First-principles data

F on O's site in amorphous InGaZnO4, at an O site originally bonded to Ga at 1.89 Å, Zn at 1.95 Å, In at 2.12 Å / r2SCAN (remark: a learned potential made the glass; not checked against measurements; one site in one model) / transition level below conduction band (+1/-1) -1.46 eV